Calculated properties

Within SCAN, InCdTi10 [C2/m, no. 12] (remark: doubtful: it includes the strain energy of another functional's geometry) is found to have a mixing energy relative to Ti5In and Ti5Cd in the Cmmm structure of -2.733 meV per atom.